First-principles data

Formula; Space group; System; Theory; Remark; Result; lab value
CdCl2-type CdBr2; R-3m; +4.5% uniaxial strain along [11-20]; PBE+D3(BJ); doubtful; harmonic average of the effective mass of holes over crystal directions 1.272 m_0; -
rock-salt ScSe; Fm-3m; -; DFT-PBEsol; without LO-TO splitting; ω_max(Γ) 246 1/cm; -
cubic boron arsenide; -; +3% [111] uniaxial strain; SCAN; -; "harmonic average of the effective mass of holes over crystal directions 0.239 m_0; elastic strain energy 12.61 meV/atom; uniaxial stress σ (positive in tension) 9.736 GPa"; -
Ga4SbN3; P-43m, No. 215; -; DFT-PBE; -; mixing energy relative to GaSb and GaN in the F-43m structure 472.4 meV/atom; -
AuCu3-type LaTl3; -; -; DFT-PBEsol; without LO-TO splitting; ω_max(Γ) 115 1/cm; -
hafnium silicate (HfSiO4); I41/amd, No. 141; at a pressure of 3 GPa; WC; doubtful; harmonic average of the effective mass of holes over crystal directions 2.198 m_0; -
ordered Ga0.5Al0.5N; P3m1, No. 156; (0001) biaxial strain, ε = -2.4%; DFT-PBEsol; -; "a-axis lattice constant 3.072 Å; lattice parameter c 5.162 Å; theoretical density 4.907 g/cm^3; ⟨d_NN⟩ 1.888 Å; shortest Ga nearest-neighbour distance 1.910 Å; longest Ga bond length in the first coordination shell 1.951 Å"; -
CdAlGaS4; I-4, No. 82; -; DFT-PBEsol; -; "harmonic average of the effective mass of holes over crystal directions 0.496 m_0; G_H 22.78 GPa; Young's modulus (Voigt–Reuss–Hill average) 57.77 GPa; c11 61.61 GPa; c12 27.65 GPa; c13 34.59 GPa"; -
ordered Mg0.5Zn0.5O; R3m, No. 160; (0001) biaxial strain, ε = +0.75%; DFT-PBEsol; -; "c33 211.2 GPa; c44 37.57 GPa; elastic strain energy 0.693 meV/atom; average in-plane stress (tensile positive) 1.870 GPa; isotropic Poisson ratio (VRH) 0.349; polycrystalline longitudinal elastic wave velocity v_l 6.603 km/s"; -
CaCdC2O6; R-3, No. 148; -; HSE06@PBE; -; calculated E_g 5.5 eV; -
AlB2-type HfB2; P6/mmm; -; DFT-PBE; -; formation energy per atom -1.1 eV per atom; formation enthalpy = -335.98 kJ/mol (AlB2 type, 298 K)
rock-salt BaS; Fm-3m; -2.4% biaxial strain in the (110) plane, other dimensions held; DFT-PBEsol; -; "elastic strain energy 14.43 meV/atom; average in-plane stress (tensile positive) -2.974 GPa"; -
Nb2InC MAX phase; P63/mmc; -; DFT-PBEsol; -; "theoretical density 8.381 g/cm^3; ⟨d_NN⟩ 2.384 Å; a-axis lattice constant 3.158 Å; lattice parameter c 14.34 Å; average Nb-site bond length (3 nearest neighbors) 2.174 Å"; density = 8.29 g/cm³ (X-ray diffraction), a = 3.17, c = 14.37 Å
ordered AlAs0.5P0.5; P-4m2, No. 115; 1/1 superlattice; revTPSS; -; atomic volume 22 Å³/atom; -
LiZnP; F-43m; -; DFT (LDA); -; calculated lowest direct bandgap 1.762 eV; -
ZrSiC2; P3m1; -4.5% biaxial strain in the (0001) plane, other dimensions held; DFT-PBEsol; -; "elastic strain energy 67.16 meV/atom; average in-plane stress (tensile positive) -19.61 GPa"; -